Computed values

Crystal; Symmetry; System; Method; Remark; E_surf [J m⁻²]; experimental value
Sb3In2; P-3m1; (10-11) surface, 10.7 Å film; PBE; -; 0.25; -
indium monoantimonide; -; (110) slab, film thickness 11.5 Å; optB88-vdW; doubtful: it includes the strain energy of another functional's geometry; 0.49; -
stishovite (silicon(IV) oxide); -; (001) slab, film thickness 8.1 Å; PW91; doubtful: it includes the strain energy of another functional's geometry; 2.60; SiO2 (phase not stated): mean surface energy 0.287 J/m²
gallium monophosphide; -; (110) slab, film thickness 3.9 Å; MACE-MPA-0 (machine-learned potential); -; 0.67; surface energy 0.94 J/m² ((110) face, fracture energy, fracture experiments)
delta-Ni2Al3; -; (0001) slab, film thickness 14.8 Å; LDA; -; 1.91; -
Li3LaCSe; P3m1, trigonal; (11-20) slab, film thickness 10.1 Å; PBEsol; doubtful: it includes the strain energy of another functional's geometry; 0.73; -
PtNiSn2; Pnnm, orthorhombic; (010) slab, film thickness 14.2 Å; PBE; -; 0.95; -
Ta; Im-3m; (001) surface, 11.5 Å film; PBEsol; -; 2.83; Ta (bcc, Im-3m): mean surface energy 2.9 J/m² (best value, extrapolated to 0 K)
HfZrAs4; Pmn21, orthorhombic; (100) slab, film thickness 3.6 Å; MACE-MPA-0 (machine-learned potential); -; 0.94; -
antifluorite disodium selenide; -; (110) slab, film thickness 19.4 Å; PBE; -; 0.34; -
TaTiSi2; Pmc21; (010) surface, 10.0 Å film; PBEsol; -; 2.75; -
Ta2NbTe6; Cm; (010) surface, 3.6 Å film; PET-OMAD-S (machine-learned potential); -; 0.62; -
rock-salt strontium monoxide; -; (001) slab, film thickness 15.6 Å; WC; -; 0.56; -
chalcopyrite AgGaSe2; I-42d; (110) surface, 6.3 Å film; SevenNet-l3i5 (machine-learned potential); -; 0.29; -
TiHfCN; P4/mmm, tetragonal; (110) slab, film thickness 8.9 Å; PBE; doubtful: it includes the strain energy of another functional's geometry; 1.26; -
LaRh2B2C; I4/mmm, tetragonal; (100) slab, film thickness 3.9 Å; r2SCAN; doubtful: it includes the strain energy of another functional's geometry; 1.85; -